DFT results

We ran r²SCAN+U shifted to the HSE06 gap on LiAgUCl6 in P-31c, No. 163 and found that its refractive index in the long-wavelength limit is 1.84, its high-frequency dielectric constant is 3.39, its RI at 589 nm is 1.88, its static electronic birefringence is 0.018, its birefringence Δn at 589 nm is 0.019 and its Abbe number is 25.

When Mg2ZnMoN4 in I-42m, No. 121 is calculated with r²SCAN shifted to the HSE06 gap, the ordinary index no at 589 nm (E ⊥ c) is 2.58 and the nc(589 nm) is 2.41.